{"formula": "Ti2Ru(110)", "sg": "I4/mmm", "case": "slab: large", "xc": "RPBE", "adsorption energy of CO by RPBE [eV]": -2.297}
{"formula": "Sr2Pt4SbAs2", "sg": "I-4m2", "xc": "RPBE", "remark": "−1.24 eV on another face", "adsorption energy of CO by RPBE [eV]": -1.009}
{"formula": "Hf6N5(131)", "sg": "C2/m", "xc": "RPBE", "adsorption energy of CO by RPBE [eV]": -2.91}
{"formula": "HfMn6Ge6", "sg": "P6/mmm", "case": "(0001) surface", "xc": "RPBE", "adsorption energy of CO by RPBE [eV]": -1.07, "adsorption energy of COOH by RPBE [eV]": -0.03, "adsorption energy of CO less that of COOH by RPBE [eV]": -1.04}
{"formula": "SrRhSn4", "sg": "Cmcm", "case": "(010) surface", "xc": "RPBE", "adsorption energy of CO by RPBE [eV]": -0.26}
{"formula": "RaCaNi(001)", "sg": "P2_1/m", "xc": "RPBE", "adsorption energy of CO by RPBE [eV]": -0.92}
{"formula": "TiVO3(11-20)", "sg": "R3c", "xc": "RPBE", "adsorption energy of CO by RPBE [eV]": -0.948}
{"formula": "La2Ru(001)", "sg": "Pnma", "case": "slab: large", "xc": "RPBE", "adsorption energy of CO by RPBE [eV]": -1.928}
{"formula": "Mg2Pd3Au", "sg": "P2_1/m", "case": "slab: large", "xc": "RPBE", "remark": "−1.30 eV on another face", "adsorption energy of CO by RPBE [eV]": -1.09}
{"formula": "Cu2CdGeTe4", "sg": "I-42m", "case": "(001) surface", "xc": "RPBE", "remark": "relaxed again to a volume 9% larger than its try's", "adsorption energy of CO by RPBE [eV]": -0.42, "adsorption energy of COOH by RPBE [eV]": 0.56, "adsorption energy of CO less that of COOH by RPBE [eV]": -0.99}
{"formula": "RhIr5(131)", "sg": "Cmmm", "case": "slab: large", "xc": "RPBE", "adsorption energy of CO by RPBE [eV]": -1.792}
{"formula": "TaW7(110)", "sg": "Im-3m", "xc": "RPBE", "adsorption energy of CO by RPBE [eV]": -1.711}
{"formula": "Zr2Ge(101)", "sg": "I4/mcm", "case": "slab: large", "xc": "RPBE", "adsorption energy of CO by RPBE [eV]": -2.488}
{"formula": "MgZr2Cu(001)", "sg": "P4/mmm", "xc": "RPBE", "remark": "relaxed again to a c axis 10% longer than its try's", "adsorption energy of CO by RPBE [eV]": -3.30}
{"formula": "Zr2ZnAs(100)", "sg": "P2_1/m", "xc": "RPBE", "adsorption energy of CO by RPBE [eV]": -1.355}
{"formula": "VNiB(111)", "sg": "Cmcm", "xc": "RPBE", "adsorption energy of CO by RPBE [eV]": -1.52}
{"formula": "InIrO4(110)", "sg": "P2/c", "case": "slab: large", "xc": "RPBE", "adsorption energy of CO by RPBE [eV]": -2.179}
{"formula": "In3PS2(011)", "sg": "Immm", "xc": "RPBE", "adsorption energy of CO by RPBE [eV]": -0.02}
{"formula": "Cd2InSb5(010)", "sg": "C2/m", "xc": "RPBE", "remark": "relaxed again to a volume 10% larger than its try's", "adsorption energy of CO by RPBE [eV]": -0.03, "adsorption energy of COOH by RPBE [eV]": 0.27, "adsorption energy of CO less that of COOH by RPBE [eV]": -0.30}
{"formula": "MAX-phase Mo2GaC(0001)", "case": "slab: large", "xc": "RPBE", "adsorption energy of CO by RPBE [eV]": -1.962}
{"formula": "pilsenite (Bi4Te3)", "sg": "R-3m", "case": "(10-14) surface", "xc": "RPBE", "adsorption energy of CO by RPBE [eV]": 0.00}
{"formula": "YPd5Ga2(100)", "sg": "I4/mmm", "xc": "RPBE", "adsorption energy of CO by RPBE [eV]": -0.98}
{"formula": "tetragonal InTe", "sg": "I4/mcm", "case": "(100) surface", "xc": "RPBE", "remark": "relaxed again to a volume 13% larger than its try's", "adsorption energy of CO by RPBE [eV]": -0.03, "adsorption energy of COOH by RPBE [eV]": 1.05, "adsorption energy of CO less that of COOH by RPBE [eV]": -1.08}
{"formula": "L12 Cu3Ag(111)", "xc": "RPBE", "remark": "relaxed again to a volume 8% larger than its try's", "adsorption energy of CO by RPBE [eV]": -0.49, "adsorption energy of COOH by RPBE [eV]": 0.01, "adsorption energy of CO less that of COOH by RPBE [eV]": -0.50}